First-principles data

- the reaction AlH2(N(CH3)2)* → AlH(N(CH3)2)* + H* on Mo(110): harmonic transition-state theory on rev-vdW-DF2 (remark: this method missed its lab check on barriers; a bond is so stretched that an adsorbate may be little more than its pieces) log10 of the site-normalized backward rate constant in s⁻¹ at unit coverages, 300 °C 10.3